## clean Cu(111) surface, surface Cu atom (bonded to 9 Cu, and to N of the adsorbate; 0.1 Å above the adsorbate-free surface's top heavy atom; one of 2 alike) beside the adsorbed product of the step N2H4 → NHNH2* + H* (N2H4 dissociates at a bond to H), surface concentration Γ = 1.14 nm⁻²
r2SCAN on r2SCAN+rVV10 geometries results
remark: the product may have lower forms
Bader charge of Cu (ground state): 0.17 e
Bader charge of Cu (with the core hole, counting its charge): 0.67 e
range of the initial-state Cu 2p3/2 shifts over the like atoms (highest less lowest): 0.12 eV